Simulation summary

Task: estimate the r2SCAN+rVV10 result for orthorhombic intermetallic RhBi3(001) (space group Pnma).
Answer: work function 3.94 eV

Q: What does DFT-HSE06 give for tetragonal manganese tin oxide (Mn2SnO6) (space group P42/mnm)?
A: The calculated least direct gap is 2.25 eV.

Q: What does r2SCAN+rVV10 give for orthorhombic cesium magnesium hafnium sulfide (Cs2MgHfS4) (space group Fddd)?
A: The density is 3.76 g/cm³ and the cohesive energy is 4.45 eV/atom.

Q: What does DFT-HSE06 give for rhombohedral AlSiS (space group R-3m)?
A: The calculated least direct gap is 2.14 eV, the density is 2.09 g/cm³ and the energy above competing phases is 3 meV/atom.